DFT results

| compound | symmetry | system | method | result |
|---|---|---|---|---|
| Cd1 Cu2 Ge1 S3 Se1 | Cm, #8 | calculated at 300 K | r²SCAN | heat-carrier mean free path (median) 130 nm; median heat-carrier speed 2.3 km s⁻¹; τ$_{median}$ of heat-conducting phonons 53 ps |
| MgAlSi | Pnma, No. 62 | - | r²SCAN | plasma frequency along the a axis 3.3 eV; Drude plasma frequency along b 7.0 eV; ħω_p,c 6.2 eV |
| ZnWF$_6$ | R-3, No. 148 | - | HSE06 | ε$_{inf}$ 2.38; refractive index n 1.54; birefringence 0.018; normal-incidence reflectance below the band gap 0.045; clamped-ion polarisability 7.93 Å³ per formula unit |
| CaCd$_2$As$_2$ | P-3m1, No. 164 | - | r²SCAN | highest lattice vibrational frequency 221 1/cm; ω$_{LO}$,max at Γ 218 1/cm; average phonon frequency 126 1/cm; Debye temperature θ$_D$ from the average phonon frequency 241 K; widest phononic band gap 21 1/cm; zero-point energy (ZPE) 23.4 meV per atom |